1. tetragonal Zr6PtPd intermetallic [I4/mmm, no. 139]: PBEsol density of electronic states g(E) within roughly 0.2 eV on either side of the Fermi level 0.761 states/eV per atom, arithmetic mean of the Voigt and Reuss shear moduli 49.70 GPa, E_VRH 131.6 GPa, elastic stiffness coefficient c11 190.6 GPa, elastic stiffness coefficient c12 100.4 GPa, elastic stiffness coefficient c13 104.7 GPa
2. rhombohedral Ba2Au3 intermetallic [R-3m, no. 166], (11-20) surface, 11.9 Å thin film: r2SCAN density of electronic states g(E) within roughly 0.2 eV on either side of the Fermi level 0.515 states/eV per atom
3. La2RuPd [Fm-3m], (110) surface, 7.5 Å film: mBEEF density of electronic states g(E) within roughly 0.2 eV on either side of the Fermi level 0.768 states/eV per atom
4. ScZrP2 [R-3m], (11-20) surface, 7.4 Å film: r²SCAN+SOC (remark: doubtful) density of electronic states g(E) within roughly 0.2 eV on either side of the Fermi level 0.476 states/eV per atom
5. Ir8Pt [I4/mmm], (101) surface, 13.9 Å film: r²SCAN+SOC density of electronic states g(E) within roughly 0.2 eV on either side of the Fermi level 1.066 states/eV per atom
6. Au2Al intermetallic, film with its surfaces parallel to the (110) planes, approx. thickness 10 Å, Hg instead of the outermost Au: r2SCAN (remark: doubtful) density of electronic states g(E) within roughly 0.2 eV on either side of the Fermi level 0.250 states/eV per atom
7. monoclinic TiHf2Se2Te4 [C2/m, no. 12]: LDA density of electronic states g(E) within roughly 0.2 eV on either side of the Fermi level 0.303 states/eV per atom
8. MgMnP [P4/nmm], (100) surface, 5.6 Å film: PBEsol density of electronic states g(E) within roughly 0.2 eV on either side of the Fermi level 0.595 states/eV per atom, spin polarization P close to the Fermi level -8.09 %, maximum site-projected spin moment 2.182 μ_B
9. hexagonal GdCd2 intermetallic [P6/mmm, no. 191], (11-20) surface, 4.9 Å thin film: HSE06 density of electronic states g(E) within roughly 0.2 eV on either side of the Fermi level 0.805 states/eV per atom, spin polarization P close to the Fermi level 16.70 %, maximum site-projected spin moment 7.694 μ_B
10. monoclinic Sc4FeGa intermetallic [C2/c, no. 15], (110) surface, 12.5 Å thin film: LDA density of electronic states g(E) within roughly 0.2 eV on either side of the Fermi level 1.141 states/eV per atom
11. Mn2CoZn intermetallic, film with its surfaces parallel to the (110) planes, approx. thickness 8 Å, Hg instead of the outermost Zn: HSE06 density of electronic states g(E) within roughly 0.2 eV on either side of the Fermi level 0.264 states/eV per atom, spin polarization P close to the Fermi level -23.81 %, maximum site-projected spin moment 4.077 μ_B
12. tetragonal iron tungsten silicide (Fe5WSi4) [P4/mmm, no. 123], (110) surface, 7.7 Å thin film: HSEsol density of electronic states g(E) within roughly 0.2 eV on either side of the Fermi level 0.305 states/eV per atom